compound, space group, case, functional, remark, result
sinoite (Si2N2O), -, -, DFT-PBE, -, calculated largest spacing between adjacent energy levels near the Fermi level 5.061 eV; calculated energy gap between occupied and unoccupied states 5.061 eV
Cu3Sn, P63/mmc, "Pb substituting for Sn, 25% Pb", DFT-PBEsol, -, mean density of states in a window of roughly ±0.4 eV centred on E_F 0.285 states/eV per atom
orthorhombic Ba4ZrSnTi2O12, Pmm2, -, rigid-ion Morse (force field), doubtful, VRH shear modulus G 95.26 GPa; Hill Young's modulus E_H 239.4 GPa; maximum zone-centre vibrational frequency of the computational cell 881.4 cm-1; ΔE_mix vs. Amm2 Ba2SnTiO6 and Amm2 Ba2ZrTiO6 -0.930 meV atom⁻¹; ν_H 0.257; v_L (polycrystal) 6.755 km/s
orthorhombic Ge2SSe, Pmc2_1, "isolated sheet, 2 ML", rev-vdW-DF2, -, cleavage energy 0.5 J m⁻²
monoclinic Zr2GeSi3N8, Pm, -, MACE-MPA-0 (machine-learned potential), -, formation energy per atom -0.8 eV atom⁻¹
wurtzite InN, P6_3mc, "neutral Li interstitial (Li_i), supercell of 36 atoms, under nitrogen-rich conditions", DFT-PBE, -, ΔE_f 0.0 eV
VMn, Pm-3m, "(110) surface, 8.0 Å film", DFT (LDA), doubtful, γ_surf 3.6 J m⁻²
orthorhombic CuAl5, Cmmm, -, DFT-PBE, -, mean density of states in a window of roughly ±0.4 eV centred on E_F 0.349 states/eV per atom
trigonal Cd3S2Se(11-20) surface, P3m1, 8.5 Å thick, DFT (r2SCAN), -, EA 4.2 eV
w-BN(11-20) surface, P6_3mc, 10.2 Å thick, revPBE, -, ionization energy 6.6 eV
tetragonal Mg3H2Cl4, I4/mmm, -, HSE06@PBE, -, calculated VBM–CBM gap 5.0 eV
orthorhombic SnO, Pmn2_1, "isolated sheet, 2 ML", PBE+D3(BJ), -, cleavage energy 0.4 J m⁻²
rhombohedral Cd2Hg2S3Se, R3m, "neutral Se-site vacancy (V_Se), 32-atom supercell", DFT-PBE, -, mean outward NN displacement Δr around the defect -0.253 Å; maximum host-atom displacement Δr_max 1.797 Å
SeS2, C2, -, PET-OMat-S+D3(BJ) (machine-learned potential), doubtful: the cell and its end members may not have kept one structure, mixing energy relative to Se and S in the P3221 structure 23.30 meV atom⁻¹
monoclinic SnGe4SeTe4, Cm, "neutral Se-on-Ge antisite (Se_Ge) (site 3 of 4), 30-atom supercell", TPSS, -, calculated largest spacing between adjacent energy levels near the Fermi level 0.270 eV; calculated energy gap between occupied and unoccupied states 0.000 eV
Bi2Te3-type In2Te3, -, "isolated sheet, number of layers: 1", r2SCAN+D3(BJ), -, mean density of states in a window of roughly ±0.2 eV centred on E_F 0.321 states/eV per atom
tetragonal BeCdSn2P4, I-4, -, DFT-PBE, -, crystallographic density D_x 4.362 g/cm^3; average nearest-neighbour interatomic distance 2.343 Å; a 5.670 Å; lattice constant c 11.43 Å; average distance from Cd to its 4 nearest neighbors 2.556 Å; average distance from Be to its 4 nearest neighbors 2.216 Å
CdHgSeTe, R3m, "(11-20) surface, 8.9 Å film", DFT-PBEsol, -, γ_surf 0.2 J m⁻²
orthorhombic Ti2GaAl(110) surface, Pmmm, 4.6 Å thick, DFT-PBEsol, -, work function 4.5 eV
Sr2TiSnO6, I4/m, "(100) surface, 11.3 Å film", MACE-MPA-0 (machine-learned potential), -, γ_surf 1.0 J m⁻²
monoclinic LiYO2, P21/c, "(010) surface, 12.2 Å film", DFT-PBEsol, -, ionization energy 4.6 eV
triclinic Pt3Te2Se2S2, P1, -, PET-OMat-S (machine-learned potential), -, VRH shear modulus G 28.16 GPa; Hill Young's modulus E_H 68.61 GPa; maximum zone-centre vibrational frequency of the computational cell 265.6 cm-1; ν_H 0.218; v_L (polycrystal) 2.974 km/s; transverse sound velocity v_t of the polycrystalline aggregate 1.786 km/s
LiScO2, P41212, "(001) surface, 6.6 Å film", hybrid DFT (HSE06), -, ionization energy 5.9 eV
tetragonal perovskite BaTiO3, -, "neutral Ba-site vacancy (V_Ba), 30-atom supercell", DFT-PBEsol, -, mean outward NN displacement Δr around the defect 0.043 Å; maximum host-atom displacement Δr_max 0.096 Å